DFT results

Crystal	System	Method	Remark	A_iso(¹H) [MHz]	¹H A-tensor principal value (smallest by absolute value) [MHz]	¹H hyperfine interaction along the principal axis of second-strongest coupling [MHz]	Principal value of A(¹H) with the largest magnitude [MHz]
amorphous multicomponent oxide with In, Ga and Zn cations in a mole ratio of 3:2:1	H atom (neighbours In at 1.89 Å (which has 4 O), In at 2.06 Å (5 O), In at 2.20 Å (5 O); nearest O at 2.48 and 2.66 Å) at an O vacancy holding one H (charge 0; as H on metal; the missing O was bonded to 4 In; nearest metals In at 2.1 Å, In at 2.1 Å, In at 2.1 Å, In at 2.6 Å and In at 2.9 Å)	HSE06 on r2SCAN geometries	not checked against measurements; a learned potential made the glass; it may ionize in a larger cell; this form is never the stable one in HSE06	19.1	16.3	16.6	24.3
non-crystalline Ga-Zn oxide of metal composition Ga:Zn = 1:5	H atom (neighbours Zn at 1.65 Å (which has 2 O), Zn at 1.73 Å (3 O); nearest O at 2.56 and 2.79 Å) at an O vacancy holding one H (charge 0; as H on metal; the missing O was bonded to 1 Ga and 2 Zn; nearest metals Zn at 1.6 Å, Ga at 1.9 Å, Zn at 1.9 Å, Zn at 3.1 Å and Zn at 3.5 Å)	LAK on r2SCAN geometries	not checked against measurements; a learned potential made the glass; it may ionize in a larger cell; this form is never the stable one in HSE06	125	121	124	129
a-InGaZnO4	H atom (neighbours Zn at 1.89 Å (which has 3 O), In at 2.12 Å (4 O), In at 2.16 Å (4 O), In at 2.17 Å (5 O); nearest O at 2.60 and 2.63 Å) at an O vacancy holding one H (charge 0; as H on metal; the missing O was bonded to 3 In and 1 Zn; nearest metals Zn at 1.8 Å, In at 1.9 Å, In at 2.3 Å, In at 2.3 Å and Ga at 3.5 Å)	HSE06 on r2SCAN geometries	not checked against measurements; a learned potential made the glass; it may ionize in a larger cell; this form is never the stable one in HSE06	113	104	108	126
amorphous multicomponent oxide with In, Ga and Zn cations in a mole ratio of 1:1:4	H atom (neighbours In at 1.78 Å (which has 4 O), In at 2.12 Å (4 O), Zn at 2.19 Å (4 O); nearest O at 2.26 and 2.66 Å) at an O vacancy with one H 2.5 Å away (charge 0; as H on metal; the missing O was bonded to 1 In, 1 Ga and 2 Zn; the metals nearest to the vacant site are Ga at 1.8 Å, Zn at 2.1 Å, In at 2.4 Å, Zn at 2.5 Å and Ga at 3.3 Å)	LAK on r2SCAN geometries	not checked against measurements; a learned potential made the glass; this form is never the stable one in HSE06	39.8	38.1	38.5	42.7
amorphous Ga-Zn oxide (Ga:Zn = 5:1)	H atom (no metal; nearest O at 2.31 and 2.46 Å) with the most spin in its sphere at an O vacancy with two H 3.8 and 4.0 Å away (charge +1; as unbonded H and H on metal; the missing O was bonded to 3 Ga; the metals nearest to the vacant site are Ga at 1.7 Å, Ga at 2.1 Å, Ga at 2.5 Å, Ga at 3.0 Å and Ga at 3.4 Å)	HSE06 on r2SCAN geometries	a learned potential made the glass; this form is never the stable one in HSE06	1293	1287	1294	1297
non-crystalline In-Zn oxide of metal composition In:Zn = 1:5	H atom (neighbours Zn at 1.67 Å (which has 3 O), In at 2.22 Å (4 O); nearest O at 2.82 and 2.96 Å) at an O vacancy holding one H (charge 0; as H on metal; the missing O was bonded to 2 In and 1 Zn; nearest metals Zn at 2.0 Å, In at 2.1 Å, In at 2.6 Å, Zn at 2.8 Å and Zn at 3.0 Å)	HSE06 on r2SCAN geometries	not checked against measurements; a learned potential made the glass; it may ionize in a larger cell; this form is never the stable one in HSE06	126	120	122	136
amorphous In-Zn oxide (In:Zn = 1:2)	H atom (neighbours Zn at 1.75 Å (which has 5 O), Zn at 1.77 Å (4 O); nearest O at 2.44 and 2.54 Å) at an O vacancy with one H 2.0 Å away (charge 0; as H on metal; the missing O was bonded to 2 In and 2 Zn; the metals nearest to the vacant site are Zn at 1.9 Å, In at 2.0 Å, In at 2.2 Å, Zn at 3.0 Å and Zn at 3.3 Å)	LAK on r2SCAN geometries	not checked against measurements; a learned potential made the glass; it may ionize in a larger cell; this form is never the stable one in HSE06	112	110	111	115
amorphous multicomponent oxide with In, Ga and Zn cations in a mole ratio of 2:3:1	H atom (neighbours Zn at 1.72 Å (which has 4 O), In at 1.93 Å (3 O); nearest O at 2.43 and 2.47 Å) at an O vacancy holding one H (charge 0; as H on metal; the missing O was bonded to 2 In, 1 Ga and 1 Zn; nearest metals In at 2.0 Å, Zn at 2.2 Å, Ga at 2.4 Å, In at 2.9 Å and Ga at 3.5 Å)	r²SCAN	not checked against measurements; a learned potential made the glass; it may ionize in a larger cell; this form is never the stable one in HSE06	113	110	111	117
amorphous multicomponent oxide with In, Ga and Zn cations in a mole ratio of 5:1:6	H atom (neighbours Zn at 1.72 Å (which has 3 O), Zn at 1.79 Å (3 O); nearest O at 2.59 and 2.70 Å) at an O vacancy holding one H (charge 0; as H on metal; the missing O was bonded to 1 In, 1 Ga and 2 Zn; nearest metals Ga at 1.6 Å, In at 2.0 Å, Zn at 2.6 Å, Zn at 2.7 Å and Zn at 2.7 Å)	LAK on r2SCAN geometries	not checked against measurements; a learned potential made the glass; it may ionize in a larger cell; this form is never the stable one in HSE06	103	98.0	100	110
amorphous In-Ga-Zn oxide (In:Ga:Zn = 2:1:2)	H atom (neighbours Zn at 1.69 Å (which has 2 O), In at 1.84 Å (4 O); nearest O at 2.78 and 2.79 Å) at an O vacancy holding one H (charge 0; as H on metal; the missing O was bonded to 2 In and 1 Zn; nearest metals Zn at 1.8 Å, In at 2.2 Å, In at 2.3 Å, Zn at 2.9 Å and Ga at 3.5 Å)	r²SCAN	not checked against measurements; a learned potential made the glass; it may ionize in a larger cell; this form is never the stable one in HSE06	38.4	31.9	32.3	51.0
amorphous multicomponent oxide with In, Ga and Zn cations in a mole ratio of 4:1:1	H atom (neighbours Ga at 1.72 Å (which has 2 O), In at 2.07 Å (5 O), In at 2.34 Å (5 O); nearest O at 2.58 and 2.86 Å) at an O vacancy holding one H (charge 0; as H on metal; the missing O was bonded to 3 In; nearest metals Ga at 2.0 Å, In at 2.3 Å, In at 2.3 Å, In at 2.6 Å and In at 3.7 Å)	r²SCAN	not checked against measurements; a learned potential made the glass; the structure isn't a minimum in HSE06; it may ionize in a larger cell; this form is never the stable one in HSE06	102	97.0	97.0	111
amorphous In-Ga oxide (In:Ga = 1:2)	H atom (neighbours Ga at 1.63 Å (which has 4 O), In at 2.03 Å (4 O); nearest O at 2.55 and 2.55 Å) at an O vacancy holding one H (charge 0; as H on metal; the missing O was bonded to 1 In and 2 Ga; nearest metals Ga at 1.8 Å, In at 2.2 Å, Ga at 2.3 Å, Ga at 3.3 Å and Ga at 3.7 Å)	LAK on r2SCAN geometries	not checked against measurements; a learned potential made the glass; this form is never the stable one in HSE06	18.7	16.3	17.3	22.7
amorphous In-Ga oxide (In:Ga = 3:1)	H atom (neighbours Ga at 1.68 Å (which has 4 O), In at 1.88 Å (4 O); nearest O at 2.43 and 2.44 Å) at an O vacancy with one H 3.4 Å away (charge 0; as H on metal; the missing O was bonded to 2 In and 1 Ga; the metals nearest to the vacant site are In at 2.0 Å, In at 2.1 Å, In at 3.4 Å, In at 3.5 Å and In at 3.7 Å)	r²SCAN	not checked against measurements; a learned potential made the glass; this form is never the stable one in HSE06	12.1	10.8	11.0	14.6
amorphous In-Ga oxide (In:Ga = 1:5)	H atom (neighbours Ga at 1.58 Å (which has 4 O); nearest O at 2.60 and 2.62 Å) at an O vacancy with one H 2.1 Å away (charge 0; as H on metal; the missing O was bonded to 3 Ga; the metals nearest to the vacant site are Ga at 1.7 Å, Ga at 2.2 Å, Ga at 2.4 Å, Ga at 3.2 Å and Ga at 3.4 Å)	HSE06 on r2SCAN geometries	not checked against measurements; a learned potential made the glass; this form is never the stable one in HSE06	31.3	28.2	29.0	36.8
amorphous multicomponent oxide with In, Ga and Zn cations in a mole ratio of 4:2:3	H atom (neighbours Ga at 1.59 Å (which has 3 O); nearest O at 2.50 and 2.60 Å) at an O vacancy with one H 3.5 Å away (charge 0; as H on metal; the missing O was bonded to 1 In, 1 Ga and 2 Zn; the metals nearest to the vacant site are In at 1.7 Å, In at 2.2 Å, In at 2.3 Å, Zn at 2.9 Å and Ga at 3.4 Å)	HSE06 on r2SCAN geometries	not checked against measurements; a learned potential made the glass; this form is never the stable one in HSE06	6.1	4.8	5.3	8.0
a-Ga2O3	H atom (neighbours Ga at 1.56 Å (which has 3 O); nearest O at 2.41 and 2.62 Å) at an O vacancy holding one H (charge 0; as H on metal; the missing O was bonded to 3 Ga; nearest metals Ga at 1.8 Å, Ga at 2.3 Å, Ga at 2.8 Å, Ga at 3.1 Å and Ga at 3.6 Å)	HSE06 on r2SCAN geometries	not checked against measurements; a learned potential made the glass; this form is never the stable one in HSE06	3.3	2.4	2.5	5.2
amorphous multicomponent oxide with In, Ga and Zn cations in a mole ratio of 3:1:1	H atom (neighbours Zn at 1.62 Å (which has 3 O), In at 2.00 Å (5 O); nearest O at 2.62 and 2.86 Å) at an O vacancy holding one H (charge 0; as H on metal; the missing O was bonded to 2 In and 2 Zn; nearest metals Zn at 1.8 Å, In at 2.1 Å, Zn at 2.5 Å, In at 2.5 Å and Zn at 3.7 Å)	r²SCAN	not checked against measurements; a learned potential made the glass; it may ionize in a larger cell; this form is never the stable one in HSE06	25.5	23.3	23.7	29.4